r2SCAN gives cubic ScPd2Cd (space group Fm-3m, no. 225) a D_calc of 8.860 g/cm3, an average nearest-neighbor distance of 2.825 Å, a cell length a of 6.523 Å and an average distance from the Cd site to its 8 nearest neighbors of 2.825 Å.